First-principles data

RPBE run on hexagonal tungsten carbide (WC) (space group P6̄m2, hexagonal), WC-type phase, under pure shear stress on (101̄1) along [1̄21̄0] finished: Cauchy shear stress at 1.4% shear strain = 3.52 GPa, Cauchy shear stress at 3.5% shear strain = 8.80 GPa, Cauchy shear stress at 7% shear strain = 17.1 GPa, Cauchy shear stress at 10.5% shear strain = 24.5 GPa, Cauchy shear stress at 14% shear strain = 30.5 GPa, Cauchy shear stress at 17.5% shear strain = 34.0 GPa
rev-vdW-DF2 run on bare Ru(0001), band of the C-O stretch of CO bonded to Ru (one mode per cell) at the reacting site after the step CoCp(CO)2 → Co(C5H5)(CO)* + CO*, 1.0 nm² cell (remark: not checked against measurements; the product may have lower forms) finished: surface-normal component of the infrared intensity per cell = 110 km/mol
PBEsol on r²SCAN geometries run on rearranged form of amorphous Al2O3 with F, one impact of a neutral 35 eV Ar atom, incident along the normal, aimed at a point 0.1 Å from the highest Al atom, on a line that passes 0.84 Å from F 1.3 Å above the top and 0.10 Å from Al at the top, slab at 0 K (remark: not checked against measurements; one trajectory, not a mean; a learned potential made the glass) finished: total-energy difference, final state (relaxed slab, departed species at rest) minus initial state (undisturbed slab, free projectile) = 1.08 eV
r²SCAN molecular dynamics run on freestanding monolayer h-BN, one impact of a neutral 25 eV Ar atom, incident along the normal, aimed at a point 0.1 Å from the middle of the widest gap between the top atoms, on a line that passes 1.35 Å from N at the top and 1.38 Å from B at the top, slab at 0 K, depths below the host's highest atom, negative above it (remark: one trajectory, not a mean) finished: instantaneous slab kinetic energy (t = 75.9 fs) = 13.76 eV, instantaneous slab kinetic energy (t = 100.5 fs) = 9.08 eV, instantaneous slab kinetic energy (t = 142.5 fs) = 12.70 eV
PBEsol on HSE06 geometries run on monoclinic hafnia, sulfur–copper defect pair (S_O–Cuᵢ), charge +2, spin 1/2, on the O site with 3 Hf at a mean 2.08 Å, about C1 symmetry, nucleus: Cu with 3 O at 1.91 to 1.95 Å, 1 S at 2.25 Å and 2 Hf at 2.60 to 2.61 Å, part of the defect and with the most spin (remark: transition-metal guests' couplings missed their lab check; the orbital term is left out, and may be large) finished: axial hyperfine parameter b of copper-63 (A∥ = a_iso + 2b) = -174 MHz
DFT (r2SCAN) run on a Ga vacancy near the interface of SiO2 on the polar faces of Al0.25Ga0.75N, 3.2 Å into the Al0.25Ga0.75N from interface 1, the metal face, (0001), of Al0.25Ga0.75N against SiO2, at a site bonded to 4 N (remark: one site in one model; a broken-symmetry spin state; the same calculation in HSE06 missed its lab check) finished: effective U for charge state 0 = 0.79 eV
LC-ωPBE-D3(BJ)/SMD//B3LYP-D4 run on the aqueous reaction CH3C(O)OOH + SiH2(NH2)2 → CH3COOH + SiH(OH)(NH2)2, undissociated molecules at 1 mol/L in pure water, no explicit solvent (remark: checked against only a few measurements) finished: ΔG_rxn at 25 °C = -451.3 kJ/mol
r²SCAN on r²SCAN+rVV10 geometries run on amorphous InGaZnO4 with 6.9 OH per nm², C atom (bonded to H and 2 C, and to Zn of the surface) of intact adsorbed Pt(MeCp)Me3, coverage 0.86 per nm² (remark: one small patch, and a learned potential made the glass; the surface is metastable, as it has a lower form; partly dissociated, with a bond stretched by over 18%; a bond of the surface opens) finished: Bader effective charge of carbon in the ground state = -0.25 e, Bader charge on C in the core-hole state, including the charge of the hole = -1.30 e, change in adsorbate Bader electron population from the ground state to the core-hole state (overestimates electron transfer) = 0.22
ωB97M-V//ωB97X-D3(BJ) run on gas-phase oxidative addition WCp2 + GeH4 → WH(GeH3)Cp2 (remark: this method missed its lab check on transition metals' reaction enthalpies; strong spin-orbit coupling is left out) finished: ΔrH(298 K) = -193.1 kJ/mol, reaction free energy ΔG at 100 °C and 1 bar = -132.4 kJ/mol, reaction free energy ΔG at 200 °C and 1 bar = -116.2 kJ/mol, reaction free energy ΔG at 300 °C and 1 bar = -100.1 kJ/mol, reaction free energy ΔG at 400 °C and 1 bar = -84.3 kJ/mol
r²SCAN+rVV10 run on hydroxylated h-La₂O₃(0001) (10.0 OH nm⁻²), band of the bend of OH bonded to three La (mixed with the Hf-O stretch of O bonded to Hf and three La; skeletal bend at La bonded to eight O; the 2nd highest in wavenumber of 3 such; one mode per cell) at the reacting site after the step O-HfCl3* + H2O → O-HfCl2(OH)* + HCl (earlier: HfCl4 binds at O-H and loses Cl as HCl), A_cell = 1.2 nm² (remark: not checked against measurements; one of several forms of this termination; the product may have lower forms; less sure, as it couples to atoms that were held) finished: surface-normal component of the infrared intensity per cell = 22 km/mol
HSE06 on r²SCAN geometries run on amorphous InGaZnO_x (In/Ga/Zn molar ratio 2/1/2), In atom (bonded to 6 O; to 5 O without the defect; 3.82 Å from the defect) at interstitial H (charge -1; as a hydroxyl; nearest metals In at 2.6 Å, Zn at 2.6 Å, Zn at 2.6 Å, In at 2.7 Å and In at 2.8 Å) (remark: such values missed their lab check, which had only other elements; a learned potential made the glass; it may ionize in a larger cell; metals trap two of the electrons, and in HSE06 such forms are almost never as stable as charge +1) finished: nuclear quadrupole interaction constant C_Q(¹¹⁵In) = 252 MHz
r²SCAN on r²SCAN+rVV10 geometries run on amorphous MgSiO3, reaction Mg-O + NH3 → Mg-NH2 + H-O of one molecule with one Mg-O bond, at one 1.97 Å bond picked for a low transition state, with the attacked Mg bonded to 4 O, and the leaving O to 1 Si and 2 Mg at angles of 91° and 141° to the bond (remark: barely checked against measurements; a learned potential made the glass; other bonds change too; probably about 0.2 eV too low, to judge by coupled cluster on molecules; the search is unsure in glasses with a metal; the attacked bond doesn't fully break) finished: barrier height ΔE‡ relative to the infinitely separated molecule and glass = 0.79 eV, activation energy relative to the molecule's lowest-energy state next to the bond = 1.49 eV
PBEsol on HSE06+D3(BJ) geometries run on amorphous SiO2 on monolayer MoS2, S vacancy (charge 0; 1.5 Å into the monolayer MoS2 from the interface; nearest its centre are S at 1.0 Å, Mo at 2.2 Å and S at 2.3 Å) in a stack (remark: atoms' shifts narrowly missed their lab check; one small model of the interface; includes a wider rearrangement of the stack; atoms move off their sites) finished: mean initial-state S 2p core-electron binding energy shift (ΔCEBE) induced by the defect on 2 atoms lying 4.5 Å from its centre = -0.03 eV, initial-state Mo 3d binding energy shift due to the defect, for a single atom 4.5 Å from the defect centre = 0.00 eV
HISS run on W on Ga's site with added F near the interface of amorphous HfO2 on amorphous InGaZnO4, 6.1 Å into the amorphous InGaZnO4 from interface 1 (remark: one site in one model; includes a wider rearrangement of the stack; an unsure charge correction; not checked against measurements) finished: passivation reaction energy referenced to F₂ molecules, with the Fermi level at mid-gap of amorphous InGaZnO₄ (negative = exothermic) = -1.45 eV, ΔE of the reaction defect + HF → passivated defect + 1/2 H₂ at EF = midgap of amorphous InGaZnO₄ (ΔE < 0 exothermic) = 1.59 eV
DFT (r2SCAN) run on cubic silicon carbide (SiC) (space group F4̄3m, cubic), (100) slab, complementary Si and C terminations from cleaving a 1.09 Å interplanar gap, 19.6 Å slab, geometry optimized with 1×1 periodicity (remark: may depend on the slab's thickness) finished: electron work function (on the side cut with Si outermost) = 5.62 eV, electron work function (on the side cut with C outermost) = 5.73 eV
r²SCAN on r²SCAN+rVV10 geometries run on Zn₂SiO₄ glass, reaction Si-O + NH3 → Si-NH2 + H-O of one molecule with one Si-O bond, attack at Si 4-fold coordinated by O, leaving O linked to 1 Si and 2 Zn at 119° and 123° to the reacting bond, one 1.65 Å bond chosen for low product energy (remark: barely checked against measurements; a learned potential made the glass; other bonds change too; probably about 0.2 eV too low, to judge by coupled cluster on molecules; the search is unsure in glasses with a metal; includes the molecule's move from another atom, where it may react more easily) finished: activation energy relative to the molecule's lowest-energy state next to the bond = 0.35 eV
HSE06 (partly with r²SCAN force constants) + T-matrix run on zinc-blende GaAs (space group F-43m), Cr on Ga's site, charge -1, 4 unpaired electrons (remark: not checked against measurements; the defect's scattering is probably a little low; a charged defect's resonance can depend on the cell's size; leaves out scattering by the defect's spin or reorientation; rough, as its electronic state depends on the k-points) finished: frequency of the lowest phonon-scattering resonance, sharp or broad, determined from scattering phase shifts = 1.2 THz
TASK run on single O vacancy in the near-interface region of an amorphous Al₂O₃/(2̄01)-oriented β-Ga₂O₃ structure, 0.7 Å into the a-Al₂O₃ from interface 2 (remark: one site in one model; a lower structure may be missing; the same calculation in HSE06 missed its lab check) finished: (+2/0) CTL referenced to the VBM of β-Ga₂O₃ = 3.20 eV
ωB97X-D3(BJ) run on intermediate of the gas-phase ligand exchange MoOF4 + Al(N(CH3)2)3 → MoO(N(CH3)2)F3 + Al(N(CH3)2)2F, singlet spin state, old bonds retained alongside the new finished: scissile Mo–F bond distance = 2.23 Å, bond order (Mayer) of the Mo–F bond broken on going from reactants to products = 0.32, scissile Al–N bond distance = 2.01 Å, bond order (Mayer) of the Al–N bond broken on going from reactants to products = 0.51, molybdenum–nitrogen distance for the bond that the reaction forms = 2.12 Å, Mayer bond index of the Mo-N bond that the reaction creates = 0.72
r²SCAN+rVV10 on rev-vdW-DF2 geometries run on unpassivated (110) face of rutile-structured SnO₂, ordered monolayer of the phosphonic acid C2H7O3P (R-PO(OH)2 → RPO3H* + H*, R = ethyl, H* on a surface anion), 4.66 molecules/nm², 2 per cell (remark: this kind of calculation missed its lab check; sensitive to the slab's thickness; such changes were mostly too negative; not every molecule is bonded to the surface) finished: coating-induced work function change Δφ from the vacuum level shift under flat-band conditions = -2.07 eV
TASK run on Si vacancy near the interface of SiO₂ on the (112̄0) face of 4H-SiC, distance to interface 1: 6.8 Å, within 4H-SiC, site coordination: 4 C (remark: one site in one model; one charge is only metastable; the same calculation in HSE06 missed its lab check) finished: -3/-4 CTL referenced to the 4H-SiC VBM = 2.98 eV
HSE06 on r²SCAN geometries run on amorphous In-Zn-O with In:Zn = 2:1, O atom (bonded to 3 In at 2.05 to 2.09 Å), defect-free quenched configuration #5 (remark: such values missed their lab check; a learned potential made the glass) finished: ¹⁷O NMR quadrupolar coupling parameter C_Q = 5.59 MHz
ωB97M-V/SMD//B3LYP-D4 run on third transition state in the aqueous cleavage of the Hf-O bond of Hf(OH)3-OZr(OH)3 (a cluster model of doped or mixed HfO2) by HF2⁻, 3 further explicit waters, etchant at 1 mol/L, a path on which the metal first binds the new group; at this point: Hf-O breaks finished: bond order (Wiberg) of the Hf–O linkage to the departing fragment = 0.12, IAO-derived charge of the hafnium center = 1.77 e, IAO charge q(O) of the leaving atom = -0.85 e
PBEsol on HSE06 geometries run on wurtzite zinc(II) oxide (space group P6₃mc, hexagonal), silver–vacancy defect pair (Ag_Zn–Va_O), charge +2, spin 1/2, about Cs symmetry, nucleus: Zn with 4 O at 1.95 to 2.00 Å, 3.07 Å from the atom with the most spin, mean of 2 alike (remark: the isotropic part lacks core polarization) finished: isotropic hyperfine coupling constant of ⁶⁷Zn = -4.87 MHz, ⁶⁷Zn anisotropic hyperfine constant b (A∥ = a + 2b) = 1.29 MHz
hybrid DFT (HSE06) run on diamond cubic silicon (space group Fd3̄m, cubic), indium–sulfur defect pair (In_Si–S_Si), charge 0, spin 1/2, about C3v symmetry, nucleus: Si with 4 Si at 2.36 to 2.37 Å, 5.87 Å from the atom with the most spin, mean of 6 alike (remark: probably depends on the cell's size; the isotropic part lacks core polarization) finished: ²⁹Si principal hyperfine coupling constant (smallest in magnitude) = -18.8 MHz, intermediate-magnitude principal value of the ²⁹Si hyperfine tensor = -19.1 MHz, ²⁹Si A-tensor eigenvalue of greatest magnitude = -20.6 MHz
rev-vdW-DF2 run on dissociation of adsorbed Al(CH₃)₃ into adsorbed Al(CH₃)₂ and CH₃ on I-precovered, Al-terminated θ-CuAl₂(001) (6.8 I/nm²), lateral cell area: 1.46 nm² (remark: this method missed its lab check on clean surfaces' barriers; the surface itself rearranges; the layer rearranges into a higher form than its reference, and a lower one may exist; only an estimate, as no saddle converged) finished: forward activation barrier from the adsorbed reactant = 0.75 eV, Ea of the reverse step, with the products adsorbed apart as the reference = 0.79 eV
RPBE//r²SCAN+rVV10 run on clean AlN(10-10), reaction GaCl3(g) → GaCl2* + Cl* (dissociative adsorption; GaCl2 goes to the N atom and Cl to the Al atom) at two top atoms that face each other across a trough (bare Al and bare N), 1.23 nm² cell (remark: r2SCAN+rVV10 missed its lab check on barriers; other bonds change too) finished: activation energy from the adsorbed state = 0.11 eV, apparent barrier referenced to separated reactants = -2.33 eV, energy barrier of the reverse step = 0.03 eV
rev-vdW-DF2 run on reaction CH₂CHCH₂* + O* → CH₂CHCH* + OH* on the Rh(100) surface finished: length of the breaking C-H bond in the transition state = 1.43 Å, forming H-O bond distance at the TS = 1.18 Å, magnitude of the imaginary frequency at the transition state in the rigid-slab approximation = 1237 cm-1, Bader charge on the adsorbate in the transition state (net) = -0.83 e, zero-point energy correction to the forward activation energy = -0.18 eV
DFT (r2SCAN) run on amorphous In-Ga-Zn oxide (In:Ga:Zn = 2:1:1), O atom (bonded to 1 In and 2 Ga; 2.80 Å from the defect) at an O vacancy with one H 3.1 Å away (charge -1; as H on metal; the missing O was bonded to 1 Ga and 2 Zn; the metals nearest to the vacant site are Zn at 1.6 Å, Ga at 1.6 Å, Zn at 2.2 Å, Zn at 2.6 Å and In at 3.3 Å) (remark: such values missed their lab check; a learned potential made the glass; the structure isn't a minimum in HSE06; it may ionize in a larger cell; metals trap two of the electrons, and in HSE06 such forms are almost never as stable as charge +1) finished: ¹⁷O NMR quadrupolar coupling parameter C_Q = 5.28 MHz, asymmetry ηQ of the quadrupole coupling tensor = 0.18
r²SCAN ΔSCF on r²SCAN+rVV10 geometries run on bare m-ZrO₂(1̄11) surface, C atom (bonded to 2 F and C, and to O of the surface) of intact adsorbed hexafluorobutadiene, coverage 0.75 × 10¹⁴ cm⁻² (remark: not checked against measurements; at best metastable, as a reacted form is lower) finished: C 1s binding energy shift relative to C bonded to 2 F and C in gas-phase C₄F₆ = -0.23 eV, initial-state C 1s binding energy shift with respect to C bound to 2 F and another C in gaseous C₄F₆ = 0.70 eV, C 1s BE shift due to final-state effects (ref. C bound to 2 F and C in C₄F₆ vapour) = -0.93 eV
hybrid DFT (HSE06) run on F occupying the oxygen site in amorphous 3:1:1 In-Ga-Zn oxide, threefold O site in the pristine host, with Ga at 1.83 Å and In at 2.07 and 2.20 Å (remark: a learned potential made the glass; not checked against measurements; one site in one model) finished: Fermi level, counted upwards from the conduction band minimum, at which the ion takes two electrons and parts into a neutral O vacancy and a distant ion (charge +1) = 0.50 eV
DFT (r2SCAN) run on tetragonal STO (space group I4/mcm, tetragonal), substitutional copper impurity at the titanium site (Cu_Ti), spin magnetic moments of 2 and 1 μB in charge states -1 and -2, respectively (remark: depends on the cell's size; may include a distortion of the host itself; such barriers missed their lab check, and real ones can be far lower) finished: Eb (Marcus), electron capture, q = -1 = 0.02 eV, hole capture barrier Eb (classical, CCD, initial charge state q = -2) = 0.05 eV, Eb (Marcus), hole capture, q = -2 = 0.04 eV